{"formula": "wolframite-type TaScO4", "xc": "HSE06", "computed band gap [eV]": 5.81}
{"formula": "NaCl-type GaTe", "xc": "Ziman's formula (on r2SCAN's electron-phonon coupling, with PBEsol's spin-orbit correction)", "temperature coefficient of the phonon-limited resistivity at 300 K (r2SCAN, with any spin-orbit correction) [% per K]": 0.343}